First-principles data

compound & space group & theory & result \\
\hline
C26H20B2F8N8Pd & P-1 & r²SCAN+rVV10 & ⟨q_Bader⟩(Pd) 0.90 e; ⟨q_Bader⟩(B) 2.51 e; ⟨q_Bader⟩(C) 0.16 e; ⟨q_Bader⟩(N) -0.71 e; ⟨q_Bader⟩(H) 0.12 e; ⟨q_Bader⟩(F) -0.87 e \\
Zn4Mn & C2/m, no. 12 & r²SCAN & worst-axis resistivity scaling figure of merit ρ0 × λ 18.6 ×10⁻¹⁶ Ω m² \\
CoNaRbBr4 & P21/m, no. 11 & r²SCAN+U+rVV10 shifted to the HSE06 gap & lowest photon energy with direct absorption coefficient α_dir ≥ 1 μm⁻¹ 4.32 eV; theoretical offset of the absorption onset above the band gap 0.08 eV; lowest photon energy with direct absorption coefficient α_dir ≥ 10 μm⁻¹ 4.54 eV; direct-transition absorption coefficient α(589 nm) 0.00 per μm; photovoltaic efficiency limit of a 0.5 μm film from direct optical transitions 0.0 % \\
Ru2La5 & C2/c, no. 15 & r²SCAN & avg. Bader vol. (La) 29.3 Å3; avg. Bader vol. (Ru) 32.2 Å3 \\
CoCu3F8 & P1, no. 1 & r²SCAN+U & magnetic moment per atom 0.0 μ_B/atom \\
Ga2BiOF7 & Imm2, no. 44 & r²SCAN + SOC & SOC-induced valence-band spin splitting 8 meV; spin-splitting energy ΔE (CB) 280 meV \\
GaSn2 & C2/m & r²SCAN & C_abs/V of a small sphere in water (400–700 nm) 4.9 μm²/μm³; C_abs/V of a small sphere in water (700–1350 nm) 1.5 μm²/μm³ \\
Y3SiTe2 & C2/c, no. 15 & r²SCAN+rVV10 & worst-axis resistivity scaling figure of merit ρ0 × λ 33.6 ×10⁻¹⁶ Ω m² \\
InZrCu2 & P63/mmc, no. 194 & r²SCAN & ⟨q_Bader⟩(Cu) -0.71 e; ⟨q_Bader⟩(Zr) 1.53 e; ⟨q_Bader⟩(In) -0.12 e \\
cubic RuO4 & - & r²SCAN+rVV10 shifted to the HSE06 gap & lowest photon energy with direct absorption coefficient α_dir ≥ 10 μm⁻¹ 3.75 eV; direct-transition absorption coefficient α(589 nm) 0.00 per μm; photovoltaic efficiency limit of a 0.5 μm film from direct optical transitions 0.8 % \\
CeBr3 & P63/m, no. 176 & r²SCAN+U & avg. Bader vol. (Ce) 20.2 Å3; avg. Bader vol. (Br) 33.3 Å3 \\
Ba4AsNI2 & P2/m & r²SCAN+rVV10 & electron density-of-states effective mass 0.62 m₀; conduction-band effective DOS at 300 K 1.2e+19 cm⁻³; spacing of the two lowest CBs 0.94 eV; hole effective mass mh* 4.6 m₀; hole DOS mass mdh 5.8 m₀; effective density of states in the valence band at 300 K 3.5e+20 cm⁻³ \\
ZnPt2Sc3 & P-3m1, no. 164 & r²SCAN & E_f -1.0 eV per atom \\
AgBSe2 & Cm, no. 8 & r²SCAN+rVV10 & theoretical minimum direct energy gap 1.23 eV \\
PtLaPO & P4/nmm, no. 129 & r²SCAN & lightness in the CIE L*a*b* color space 56; redness (a*) -8; b* value -22; chroma C* 24 \\
Cu6Ni6Sc & Immm, no. 71 & r²SCAN & free-carrier plasma energy without interband screening 4.15 eV; smallest eigenvalue of the unscreened plasma frequency tensor 3.62 eV; lowest-energy plasmon 9.23 eV; Q_LSP (−ε′/ε″) at 633 nm 0.39; total solar absorptance of an opaque surface 34 %; luminous transmittance of a 10 nm thick film 24 % \\